DFT results

K3Pb2US6 (C2/m) was studied in r²SCAN+rVV10, where its valence-band separation Ev1 − Ev2 within the VBM spin channel equals 0.06 eV and its separation of the valence-band edges of the two spin channels equals 0.09 eV.
natrochalcite (NaCu2H3S2O10) was studied in DFT (r2SCAN), where its valence-band separation Ev1 − Ev2 within the VBM spin channel equals 0.29 eV.
EuFe2Br8 (C2/m) was studied in r²SCAN+U+rVV10, where its valence-band separation Ev1 − Ev2 within the VBM spin channel equals 0.04 eV.
Within r²SCAN+U, KCeIn2Br6 (R3) is found to have a valence-band separation Ev1 − Ev2 within the VBM spin channel of 0.24 eV and a separation of the valence-band edges of the two spin channels of 0.24 eV.
Within DFT (r2SCAN), CrPaO5 (C2) is found to have a valence-band separation Ev1 − Ev2 within the VBM spin channel of 0.06 eV.
Li2Ba2PuO6 (R-3m) was studied in DFT (r2SCAN), where its valence-band separation Ev1 − Ev2 within the VBM spin channel equals 0.95 eV.
RbKMn2Br6 (C2/c) was studied in r²SCAN+U+rVV10, where its valence-band separation Ev1 − Ev2 within the VBM spin channel equals 0.00 eV.
Rb2CeMnO4 (P2/m) was studied in r²SCAN+U, where its valence-band separation Ev1 − Ev2 within the VBM spin channel equals 0.00 eV.
Within r²SCAN+rVV10, Cs2(O2)Br (C2/m) is found to have a valence-band separation Ev1 − Ev2 within the VBM spin channel of 0.45 eV.
Within r²SCAN+U, LiCa3FeO6 (R-3c) is found to have a valence-band separation Ev1 − Ev2 within the VBM spin channel of 0.01 eV.
Tl3Mn2Br3Cl4 (Immm) was studied in r²SCAN+U+rVV10, where its valence-band separation Ev1 − Ev2 within the VBM spin channel equals 0.00 eV.
Within r²SCAN+U, BiMn2O2(AsO4) (Pnma) is found to have a valence-band separation Ev1 − Ev2 within the VBM spin channel of 0.03 eV.
Within DFT (r2SCAN), CuHgF4 (I4/mcm) is found to have a valence-band separation Ev1 − Ev2 within the VBM spin channel of 0.00 eV.
CmIO5 (C2/c) was studied in DFT (r2SCAN), where its valence-band separation Ev1 − Ev2 within the VBM spin channel equals 0.02 eV.
Within DFT (r2SCAN), Cu2O(SO4) (Pnnm) is found to have a valence-band separation Ev1 − Ev2 within the VBM spin channel of 0.00 eV.
SrLaCoMnO6 (Cm) was studied in r²SCAN+U, where its valence-band separation Ev1 − Ev2 within the VBM spin channel equals 0.01 eV.